Simulation summary

According to HSE06@PBE, wurtzite GaN (P63mc) (-0.5% uniaxial strain along [11-20]) has a calculated band-gap energy of 2.92 eV. When unstrained GaN (2H, P63mc) is measured, the band gap is 3.39 eV (direct).